Computed values

Calculations on rock-salt tantalum(IV) carbide (1 1 0) (11.1 Å film) with PBEsol yield a work function Φ of 4.19 eV. Measurements on TaC (Fm-3m) find a work function of 3.7 eV (approximate, in vacuum). With PBE, we obtain for the (001) surface of beta-WB in Cmcm (6.2 Å film) a work function Φ of 4.49 eV. With PBE, we obtain for the (10-10) surface of Ba3Al3SiGe2 in R32 (6.6 Å film) a work function Φ of 3.18 eV. Calculations on rhombohedral CHfNTa (11-20) in R3m (7.9 Å film) with rev-vdW-DF2 yield a work function Φ of 3.93 eV.